IrBiSb (No. 2), neutral Sb_Bi, 36-atom cell, μi = μi(pure element); r2SCAN+rVV10+SOC (remark: doubtful: it includes the strain energy of another functional's geometry); formation energy -0.6 eV
Ca2IrO4 (No. 65), neutral Va_Ca, 28-atom cell, μi = μi(pure element); LDA (remark: doubtful: it includes the strain energy of another functional's geometry); formation energy 6.5 eV
In3Al4P6As (Cm), neutral P vacancy (site 1 of 6), 42-atom cell, from the pure elements; r2SCAN+D4 (remark: doubtful); formation energy 3.7 eV
RuSeTe (No. 198), neutral Va_Te, 24-atom cell, μi = μi(pure element); r2SCAN+rVV10; formation energy 4.1 eV
NbWMo2 (P4/mmm), neutral Mo-on-Nb antisite, 32-atom cell, from the pure elements; HSE06 (remark: doubtful: it includes the strain energy of another functional's geometry); formation energy 0.3 eV
TaW4N5 (No. 187), neutral Va_N (site 3 of 3), 40-atom cell, μi = μi(pure element); HSE06 (remark: doubtful: it includes the strain energy of another functional's geometry); formation energy -0.8 eV
TaSe4 (C2/c), neutral Se-on-Ta antisite, 30-atom cell, Se-rich; LDA (remark: doubtful: it includes the strain energy of another functional's geometry); formation energy 2.1 eV
RhAu2Bi4 (No. 12), neutral Bi_Rh, 28-atom cell, μi = μi(pure element); optB88-vdW (remark: doubtful: it includes the strain energy of another functional's geometry); formation energy 2.2 eV